Simulation summary

RPBE//r2SCAN+rVV10 run on fluorinated (0001)-oriented alpha-phase Al₂O₃, fluorine areal density 10.2×10¹⁴ cm⁻², reaction Al* + F* + SiI4(g) → AlI* + SiFI3(g) at a top Al atom (originally bonded to 3 F and 3 O), on a reconstructed surface, cell area 1.37 nm² (remark: not checked against measurements; the starting site has a lower form; the surface has many rebuilt forms, and lower ones may exist) finished: ΔE_uptake of the ligand = 0.08 eV
r2SCAN+rVV10 run on fluorinated wurtzite ZnO (101̄0) surface with an F coverage of 11.9 nm⁻², reaction Zn(Me2amd)* + F* + H(Me2amd)(g) → Zn(Me2amd)2* + HF(g) (Me2amd = N,N'-dimethylacetamidinate) at a top Zn atom (originally bonded to 4 F and 1 O), periodic surface cell, 1.34 nm² in area (remark: not checked against measurements; the surface is metastable, as it has a lower form) finished: ΔE_uptake of the ligand = -0.53 eV
RPBE//r2SCAN+rVV10 run on GaF₃(011̄2) carrying one additional GaF₃ formula unit, reaction Ga* + F* + SiCl4(g) → GaCl* + SiFCl3(g) at the added Ga atom (originally bonded to 6 F), periodic surface cell, 2.01 nm² in area (remark: not checked against measurements) finished: ΔE_uptake of the ligand = -0.79 eV
ωB97M-V//r2SCAN+rVV10 run on AlN(0001), with three F for every four top Al atoms, reaction AlCl2* + F* + SiCl4(g) → AlCl3* + SiFCl3(g) at a top Al atom (originally bonded to 3 N and 3 F), periodic surface cell, 1.33 nm² in area (remark: not checked against measurements; the polar slab has an unscreened field) finished: ΔE_uptake of the ligand = -0.54 eV
r2SCAN+rVV10 run on amorphous HfF₄ (a-HfF₄), reaction HfH* + F* + H2(g) → HfH2* + HF(g) at a top Hf atom (originally bonded to 6 F), periodic surface cell, 1.39 nm² in area (remark: not checked against measurements; one site of one small amorphous model) finished: ΔE_uptake of the ligand = 1.91 eV
HSE06-D3(BJ)//r2SCAN+rVV10 run on α-AlF₃ (011̄2) surface with one additional AlF₃ unit on it, reaction Al* + F* + HNMe2(g) → Al(NMe2)* + HF(g) at the added Al atom (originally bonded to 5 F), periodic surface cell, 1.92 nm² in area (remark: not checked against measurements) finished: ΔE_uptake of the ligand = 0.32 eV
HSE06-D3(BJ)//r2SCAN+rVV10 run on clean amorphous HfO₂ surface, reaction Hf(CH3COO)* + CH3COOH(g) → Hf(CH3COO)2* + H* (on O) at a top Hf atom (originally bonded to 5 O), periodic surface cell, 1.19 nm² in area (remark: not checked against measurements; a state may be metastable; one patch of a glass that a learned potential made) finished: ΔE_uptake of the ligand = -1.87 eV
RPBE//r2SCAN+rVV10 run on β-ZrF₄(100) with one extra ZrF₄ unit, reaction Zr(Me2amd)* + F* + H(Me2amd)(g) → Zr(Me2amd)2* + HF(g) (Me2amd = N,N'-dimethylacetamidinate) at the added Zr atom (originally bonded to 6 F), periodic surface cell, 1.54 nm² in area (remark: not checked against measurements) finished: ΔE_uptake of the ligand = 0.92 eV